We ran HSE06 + SOC on conduction electrons in VLiCs₂S₄ (#70) and found that its peak relaxation-time-normalized power factor at room temperature is 5.0 ×10¹⁰ W/(m K² s), its peak relaxation-time-normalized power factor at 600 K is 14 ×10¹⁰ W/(m K² s) and its peak relaxation-time-normalized power factor at 900 K is 21 ×10¹⁰ W/(m K² s).
We ran HSE06 + SOC on holes in ZrCaO₃ (#63) and found that its peak relaxation-time-normalized power factor at room temperature is 28 ×10¹⁰ W/(m K² s), its peak relaxation-time-normalized power factor at 600 K is 47 ×10¹⁰ W/(m K² s) and its peak relaxation-time-normalized power factor at 900 K is 51 ×10¹⁰ W/(m K² s).
When holes in Rb₂B₁₂H₁₂ (#202) is calculated with HSE06 + SOC (remark: The holes are so heavy that they may hop rather than move in bands, which the calculation assumes), the peak relaxation-time-normalized power factor at room temperature is 6.3 ×10¹⁰ W/(m K² s), the peak relaxation-time-normalized power factor at 600 K is 9.2 ×10¹⁰ W/(m K² s) and the peak relaxation-time-normalized power factor at 900 K is 13 ×10¹⁰ W/(m K² s).
When conduction electrons in Bi₂Ge₃Te₆ (#166) is calculated with HSE06 + SOC, the peak relaxation-time-normalized power factor at 600 K is 39 ×10¹⁰ W/(m K² s).
We ran r2SCAN + SOC on conduction electrons in MgBi₂Te₄ (#166) (remark: The undoped crystal's own electrons and holes change the coefficient by 10 μV/K or more up to 10¹⁸ per cm³ at 300 K, up to 10¹⁹ at 600 K and up to 10¹⁹ at 900 K, and the second set's often at heavier doping and lower temperature too. Those values hang on the gap, and on giving electrons and holes the same relaxation time. r2SCAN usually makes a gap too narrow. HSE06 gives these bands a gap of 0.16 eV) and found that its highest power factor normalised by the relaxation time at 600 K with a Seebeck coefficient of magnitude no less than 100 microvolts per K is 5.3 ×10¹⁰ W/(m K² s).
When conduction electrons in Mg₃LaAs₃ (#194) is calculated with HSE06 + SOC, the peak relaxation-time-normalized power factor at room temperature is 15 ×10¹⁰ W/(m K² s), the peak relaxation-time-normalized power factor at 600 K is 38 ×10¹⁰ W/(m K² s) and the peak relaxation-time-normalized power factor at 900 K is 60 ×10¹⁰ W/(m K² s).
We ran HSE06 + SOC on conduction electrons in La₂SiO₇C (#2) and found that its peak relaxation-time-normalized power factor at room temperature is 6.7 ×10¹⁰ W/(m K² s), its peak relaxation-time-normalized power factor at 600 K is 7.6 ×10¹⁰ W/(m K² s) and its peak relaxation-time-normalized power factor at 900 K is 7.1 ×10¹⁰ W/(m K² s).
When holes in ordered Sn₀.₈Ge₀.₂Te₀.₈Se₀.₂ (#160) is calculated with HSE06 + SOC, the highest power factor normalised by the relaxation time at room temperature with a Seebeck coefficient of magnitude no less than 100 microvolts per K is 2.8 ×10¹⁰ W/(m K² s) and the highest power factor normalised by the relaxation time at 600 K with a Seebeck coefficient of magnitude no less than 100 microvolts per K is 43 ×10¹⁰ W/(m K² s).
We ran HSE06 + SOC on conduction electrons in ordered Ba₀.₅Ca₀.₅O (#62) and found that its highest power factor normalised by the relaxation time at 900 K with a Seebeck coefficient of magnitude no less than 100 microvolts per K is 24 ×10¹⁰ W/(m K² s).
When holes in C8H7CuO2S (Pc) is calculated with r2SCAN + SOC, the peak relaxation-time-normalized power factor at room temperature is 4.0 ×10¹⁰ W/(m K² s), the peak relaxation-time-normalized power factor at 600 K is 7.6 ×10¹⁰ W/(m K² s) and the peak relaxation-time-normalized power factor at 900 K is 11 ×10¹⁰ W/(m K² s).
When conduction electrons in shimazakiite-4O (Ca₂B₂O₅) is calculated with r2SCAN + SOC, the peak relaxation-time-normalized power factor at room temperature is 3.2 ×10¹⁰ W/(m K² s), the peak relaxation-time-normalized power factor at 600 K is 8.6 ×10¹⁰ W/(m K² s) and the peak relaxation-time-normalized power factor at 900 K is 15 ×10¹⁰ W/(m K² s).
When conduction electrons in GaSr₃P₃ (#64) is calculated with HSE06 + SOC, the highest power factor normalised by the relaxation time at 900 K with a Seebeck coefficient of magnitude no less than 100 microvolts per K is 20 ×10¹⁰ W/(m K² s).
When holes in SnHfSr₂O₆ (#14) is calculated with r2SCAN + SOC, the peak relaxation-time-normalized power factor at room temperature is 26 ×10¹⁰ W/(m K² s), the peak relaxation-time-normalized power factor at 600 K is 36 ×10¹⁰ W/(m K² s) and the peak relaxation-time-normalized power factor at 900 K is 41 ×10¹⁰ W/(m K² s).
We ran HSE06 + SOC on holes in Ba₂P₂S₆ (#14) and found that its peak relaxation-time-normalized power factor at 900 K is 27 ×10¹⁰ W/(m K² s).
We ran r2SCAN + SOC on holes in SbAsTeSe₂ (#160) (remark: The undoped crystal's own electrons and holes change the coefficient by 10 μV/K or more up to 10¹⁹ per cm³ at 600 K and up to 10²⁰ at 900 K, and the second set's often at heavier doping and lower temperature too. Those values hang on the gap, and on giving electrons and holes the same relaxation time. r2SCAN usually makes a gap too narrow. HSE06 gives these bands a gap of 0.32 eV) and found that its peak relaxation-time-normalized power factor at 900 K is 87 ×10¹⁰ W/(m K² s).
We ran HSE06 + SOC on holes in PdMgSr₃O₆ (#167) and found that its peak relaxation-time-normalized power factor at room temperature is 12 ×10¹⁰ W/(m K² s), its peak relaxation-time-normalized power factor at 600 K is 12 ×10¹⁰ W/(m K² s) and its peak relaxation-time-normalized power factor at 900 K is 12 ×10¹⁰ W/(m K² s).